{"compound": "α-cristobalite SiO₂(101) surface with 4.9 single silanol groups/nm²", "system": "reaction OH* + AcOH → OAc* + H2O (surface group's replacement), cell area 1.63 nm²", "method": "transition-state theory on r2SCAN+rVV10", "remark": "not checked against measurements", "log10 of the barrier-crossing rate in s⁻¹ per vacant site from the gas phase at 200 °C and 1 Torr": -2.7, "log10 of the barrier-crossing rate in s⁻¹ per vacant site from the gas phase at 300 °C and 1 Torr": -2.2, "log10 of the barrier-crossing rate in s⁻¹ per vacant site from the gas phase at 400 °C and 1 Torr": -1.8, "log_10 k(100 °C) for barrier crossing by the adsorbed reactant (k in s⁻¹)": -3.8, "log_10 k(200 °C) for barrier crossing by the adsorbed reactant (k in s⁻¹)": -0.4, "log_10 k(300 °C) for barrier crossing by the adsorbed reactant (k in s⁻¹)": 1.8}